Calculated properties

Zr6Al2GaN3 in C2/m was studied in GGA-PBEsol, where its E_f equals -1.2 eV/atom.
Within SCAN+rVV10, alpha-dititanium trioxide is found to have an E_f of -3.3 eV/atom. In experiments on Ti2O3 (R-3c), the formation enthalpy is -1521 kJ/mol (trigonal, 298 K).
Within LDA, Mo3CP2 in R32, No. 155 is found to have an E_f of -0.4 eV/atom.
Within r2SCAN+D3(BJ)-ATM, TaK2RbSe4 in I-42m, No. 121 is found to have an E_f of -1.3 eV/atom.
Within AM05, Sr3S2Se in P-3m1, No. 164 (remark: doubtful: it includes the strain energy of another functional's geometry) is found to have an E_f of -2.2 eV/atom.
ZnMg3Se4 in Amm2, No. 38 was studied in GGA-PBEsol, where its E_f equals -1.0 eV/atom.
Within optB88-vdW, Ba2GaTaO6 in Fm-3m (remark: doubtful: it includes the strain energy of another functional's geometry) is found to have an E_f of -3.1 eV/atom.
Within PET-OMat-S (machine-learned potential), Hg4S3Te in Cm, No. 8 is found to have an E_f of -0.1 eV/atom.
Hf2AlN3 in Immm was studied in BEEF-vdW, where its E_f equals -1.3 eV/atom.
ZnIr2Zr in P4/mmm, No. 123 was studied in LDA, where its E_f equals -0.7 eV/atom.
Within TM, PtSnS3Se in Cm, No. 8 (remark: doubtful: it includes the strain energy of another functional's geometry) is found to have an E_f of -0.5 eV/atom.
Within vdW-DF3-opt2, K3ClBr2 in P-3m1, No. 164 is found to have an E_f of -2.0 eV/atom.